According to RPBE//rev-vdW-DF2, the reaction SiN(C(CH3)(NCH(CH3)2))(CH(CH3)2)* → iPr-amd* + Si* on Co/Si-terminated CoSi2(110) (iPr-amd: N,N'-diisopropylacetamidinate) (remark: not checked against measurements) has a reaction energy at infinite separation of the adsorbed species of 0.54 eV.
At the optB88-vdW//rev-vdW-DF2 level, the reaction MoH2Cp2* → MoH2(Cp)* + (Cp)* on Mo(110) (remark: this method puts whole depositions too far uphill; an adsorbate's ring lies on the surface, and has nearly left its metal) shows a reaction energy at infinite separation of the adsorbed species of -0.39 eV.